Formula & Symmetry & Theory & Remark & E$_{f}$ [eV/atom] \\
\hline
C$_{11}$H$_{17}$NSe$_{3}$ & P1, No. 1 & DFT-LDA & doubtful: it includes the strain energy of another functional's geometry & -0.07 \\